Simulation summary

With DFT-r2SCAN, we obtain for LaNiPdSn2 [P4/nmm] a R(450 nm) of 37 %, a R(550 nm) of 46 %, a R(633 nm) of 53 % and a R(650 nm) of 54 %.

With DFT-r2SCAN, we obtain for Au₆SnSb [I4/mmm] a R(450 nm) of 66 %, a R(550 nm) of 68 %, a R(633 nm) of 68 % and a R(650 nm) of 69 %.

Calculations on ordered Hf₀.₅Zr₀.₅Si [Pmn2₁] with DFT-r2SCAN yield a R(450 nm) of 43 %, a R(550 nm) of 48 %, a R(633 nm) of 53 % and a R(650 nm) of 53 %.

With DFT-r2SCAN, we obtain for HfCo₆P₄ [P6̄m2] a R(450 nm) of 48 %, a R(550 nm) of 50 %, a R(633 nm) of 50 % and a R(650 nm) of 50 %.

With DFT-r2SCAN, we obtain for YbPb₃ [Pm3̄m] a R(450 nm) of 78 %, a R(550 nm) of 80 %, a R(633 nm) of 83 % and a R(650 nm) of 83 %.

Calculations on Pd5AgBi [P4/mmm] with DFT-r2SCAN yield a R(450 nm) of 57 %, a R(550 nm) of 60 %, a R(633 nm) of 63 % and a R(650 nm) of 63 %.

With DFT-r2SCAN, we obtain for CuGaAl₂ [P4/mmm] a R(450 nm) of 84 %, a R(550 nm) of 83 %, a R(633 nm) of 83 % and a R(650 nm) of 83 %.

Calculations on LaY₂Pd₉ [R3̄m] with DFT-r2SCAN yield a R(450 nm) of 56 %, a R(550 nm) of 58 %, a R(633 nm) of 60 % and a R(650 nm) of 59 %.

With DFT-r2SCAN, we obtain for Ru₂HfAl [P4/mmm] a R(450 nm) of 43 %, a R(550 nm) of 40 %, a R(633 nm) of 35 % and a R(650 nm) of 35 %.

With r2SCAN+rVV10, we obtain for La3PS2 [P-3m1] a R(450 nm) of 23 %, a R(550 nm) of 16 %, a R(633 nm) of 7 % and a R(650 nm) of 7 %.

Calculations on Sr₂Zn₃In₆ [P6̄2m] with DFT-r2SCAN yield a R(450 nm) of 68 %, a R(550 nm) of 64 %, a R(633 nm) of 62 % and a R(650 nm) of 63 %.

With DFT-r2SCAN, we obtain for BaGaSi [P-6m2] a R(450 nm) of 35 %, a R(550 nm) of 42 %, a R(633 nm) of 38 % and a R(650 nm) of 36 %.

Calculations on Ba₂SrIn₂Sb₄ [C2/m] with r2SCAN+rVV10 yield a R(450 nm) of 42 %, a R(550 nm) of 41 %, a R(633 nm) of 39 % and a R(650 nm) of 39 %.

Calculations on Ca₈CuN₂ [C2/m] with DFT-r2SCAN yield a R(450 nm) of 27 %, a R(550 nm) of 34 %, a R(633 nm) of 42 % and a R(650 nm) of 43 %.

With DFT-r2SCAN, we obtain for HfRu₃B [Pm3̄m] a R(450 nm) of 51 %, a R(550 nm) of 43 %, a R(633 nm) of 42 % and a R(650 nm) of 42 %.

With DFT-r2SCAN, we obtain for Pt₈Cu₂Al [C2/m] a R(450 nm) of 64 %, a R(550 nm) of 69 %, a R(633 nm) of 70 % and a R(650 nm) of 70 %.